Within transition-state theory on HSE06-D3(BJ)//r²SCAN+rVV10, the reaction O-H* + SiMe2(tBu)(NMe2) → O-SiMe2(tBu)* + HNMe2 (SiMe2(tBu)(NMe2) = (tert-butyl)(dimethylamino)dimethylsilane) on methylated amorphous SiO2 (a model of SiOCH), with 2.8 Si-CH3 and 1.4 OH per nm² (1.45 nm² cell, gas at 10 Pa) (remark: r2SCAN+rVV10 missed its lab check on sticking probabilities; one patch of a glass that a learned potential made; the slab may have a lower form) is found to have an Ea(from adsorbed state, 250 °C) in the Arrhenius rate law of 0.73 eV, a log10 k_fwd (k_fwd in s⁻¹, adsorbed reactant) at 250 °C of 4.5, a base-10 logarithm of the reverse rate coefficient in s⁻¹ at 250 °C of -3.1 and a log10 γ (γ = reaction probability per collision) at 250 °C of -6.8. Within transition-state theory on optB88-vdW//r²SCAN+rVV10, the reaction [CHO2]* + HfCl4 → Cl* + [CHO2]HfCl3 at a full inhibitor layer of HCOOH (bound by HCOOH + NH2* → CHO2* + NH3; 4.3 per nm²), less one molecule per cell, on amorphous Si3N4 with 4.3 NH2 and 4.3 NH per nm² (1.16 nm² cell, gas at 10 Pa) (remark: not checked against measurements; an unconfirmed saddle; its edge-sharing tetrahedra may be unusually reactive; one patch of a glass that a learned potential made; the slab has a lower form; with estimated vibrations) is found to have an Ea(from adsorbed state, 250 °C) in the Arrhenius rate law of 1.31 eV, a log10 k_fwd (k_fwd in s⁻¹, adsorbed reactant) at 250 °C of 0.5, a base-10 logarithm of the reverse rate coefficient in s⁻¹ at 250 °C of 7.1 and a log10 γ (γ = reaction probability per collision) at 250 °C of -2.7. The reaction Hf(NEtMe)4 → Hf(NEtMe)3* + NEtMe* (Hf(NEtMe)4 = tetrakis(ethylmethylamido)hafnium) on unpassivated a-Al2O3 slab without adsorbates (surface cell area 1.11 nm², p = 10 Pa) was studied in transition-state theory on optB88-vdW//r²SCAN+rVV10 (remark: r2SCAN+rVV10 missed its lab check on sticking probabilities; an unconfirmed saddle; crowded by its periodic images; includes a rearrangement of the surface; one patch of a glass that a learned potential made; with estimated vibrations), where its Ea(from adsorbed state, 250 °C) in the Arrhenius rate law equals 1.15 eV, its log10 k_fwd (k_fwd in s⁻¹, adsorbed reactant) at 250 °C equals 3.4 and its log10 of the one-way (forward) rate per site in s⁻¹ at 250 °C, with no reverse reaction equals 3.3. The reaction Ru(tmm)(CO)3 → Ru(tmm)(CO)2* + CO* (Ru(tmm)(CO)3 = tricarbonyl(trimethylenemethane)ruthenium) at a full inhibitor layer of butylphosphonic acid (bound by BuPO3H2 → PC4H10O3* + ½ H2; 5.6 per nm²), less one molecule per cell, on pristine (100) surface of TiN (surface cell area 1.78 nm², p = 10 Pa) was studied in transition-state theory on rev-vdW-DF2//r²SCAN+rVV10 (remark: not checked against measurements; from a constrained structure, not a true saddle; with estimated vibrations), where its Ea(from adsorbed state, 250 °C) in the Arrhenius rate law equals 4.13 eV, its log10 k_fwd (k_fwd in s⁻¹, adsorbed reactant) at 250 °C equals -28.5 and its log10 γ (γ = reaction probability per collision) at 250 °C equals -42.9. Within transition-state theory on rev-vdW-DF2//r²SCAN+rVV10, the reaction SiMe2(nOct)(NMe2) → C12H28NSi* + H* (by C-H scission; SiMe2(nOct)(NMe2) = (dimethylamino)dimethyl(octyl)silane) on clean W(110) (surface cell area 1.48 nm², p = 10 Pa) (remark: this method missed its lab check on sticking probabilities; crowded by its periodic images) is found to have an Ea(from adsorbed state, 250 °C) in the Arrhenius rate law of 0.21 eV, a log10 k_fwd (k_fwd in s⁻¹, adsorbed reactant) at 250 °C of 10.2, a base-10 logarithm of the reverse rate coefficient in s⁻¹ at 250 °C of 3.2 and a log10 γ (γ = reaction probability per collision) at 250 °C of 0.0. Within transition-state theory on optB88-vdW//r²SCAN+rVV10, the reaction Ru(EtCp)2 → C14H17Ru* + H* (by C-H scission; Ru(EtCp)2 = bis(ethylcyclopentadienyl)ruthenium) at a full inhibitor layer of acetylacetone (enol) (bound by Hacac → C5H7O2* + ½ H2; 2.7 per nm²) on clean Cu(111) (surface cell area 1.48 nm², p = 10 Pa) (remark: not checked against measurements; an unconfirmed saddle; the inhibitors move aside, over an unknown barrier; with estimated vibrations) is found to have an Ea(from adsorbed state, 250 °C) in the Arrhenius rate law of 1.79 eV, a log10 k_fwd (k_fwd in s⁻¹, adsorbed reactant) at 250 °C of -3.4, a base-10 logarithm of the reverse rate coefficient in s⁻¹ at 250 °C of 8.5 and a log10 γ (γ = reaction probability per collision) at 250 °C of -14.1. The reaction HfCp(NMe2)3 → C11H22HfN3* + H* (by C-H scission; HfCp(NMe2)3 = (cyclopentadienyl)tris(dimethylamido)hafnium) at a full inhibitor layer of iodoethane (bound by EtI → C2H4* + I* + ½ H2; 2.5 per nm²), less one molecule per cell, on clean Ru(0001) (surface cell area 1.57 nm², p = 10 Pa) was studied in transition-state theory on r²SCAN+rVV10 (remark: not checked against measurements; with estimated vibrations), where its Ea(from adsorbed state, 250 °C) in the Arrhenius rate law equals 0.95 eV, its log10 of the pre-exponential factor for the reaction from the adsorbed state in s⁻¹ at 250 °C equals 13.1, its log10 k_fwd (k_fwd in s⁻¹, adsorbed reactant) at 250 °C equals 3.9, its base-10 logarithm of the reverse rate coefficient in s⁻¹ at 250 °C equals 6.8 and its log10 γ (γ = reaction probability per collision) at 250 °C equals 0.0. The reaction O-H* + MoO2(acac)2 → O-MoO2(acac)* + Hacac (MoO2(acac)2 = bis(acetylacetonato)dioxomolybdenum) on non-crystalline Ta2O5 with 4.7 surface OH groups per square nanometer (surface cell area 1.27 nm², p = 10 Pa) was studied in transition-state theory on HSE06-D3(BJ)//r²SCAN+rVV10 (remark: r2SCAN+rVV10 missed its lab check on sticking probabilities; a higher saddle may lie on the way; a lower path may exist; one patch of a glass that a learned potential made; the slab has a lower form), where its Ea(from adsorbed state, 250 °C) in the Arrhenius rate law equals 0.10 eV, its log10 k_fwd (k_fwd in s⁻¹, adsorbed reactant) at 250 °C equals 11.8, its base-10 logarithm of the reverse rate coefficient in s⁻¹ at 250 °C equals 8.7 and its log10 γ (γ = reaction probability per collision) at 250 °C equals 0.0. Within transition-state theory on HSE06-D3(BJ)//r²SCAN+rVV10, the reaction O-H* + MoCp2H2 → O-MoH(C5H5)2* + H2 (MoCp2H2 = bis(cyclopentadienyl)dihydridomolybdenum) on non-crystalline TiO2 with 4.1 surface OH groups per square nanometer (surface cell area 1.46 nm², p = 10 Pa) (remark: r2SCAN+rVV10 missed its lab check on sticking probabilities; its electronic state is in doubt; one patch of a glass that a learned potential made) is found to have an Ea(from adsorbed state, 250 °C) in the Arrhenius rate law of 1.44 eV, a log10 k_fwd (k_fwd in s⁻¹, adsorbed reactant) at 250 °C of -0.2, a base-10 logarithm of the reverse rate coefficient in s⁻¹ at 250 °C of 6.6 and a log10 γ (γ = reaction probability per collision) at 250 °C of -3.3.